Computed values

| Crystal | Case | Theory | Remark | N 1s binding energy shift with respect to the corresponding site in the pristine bulk [eV] | N 1s BE shift referenced to the mean over N sites in the pristine host [eV] | N 1s BE shift due to initial-state effects, relative to the same lattice site in the pristine bulk [eV] | Core-hole screening component of the nitrogen 1s XPS chemical shift vs. the same crystallographic site in the defect-free crystal [eV] |
|---|---|---|---|---|---|---|---|
| beta-Si3N4 | silicon-site phosphorus, charge -1, atom: N with 2 Si at 1.62 Å, 1.8 Å from the defect | r2SCAN ΔSCF | such values missed their lab check | -3.08 | -3.38 | -2.92 | -0.16 |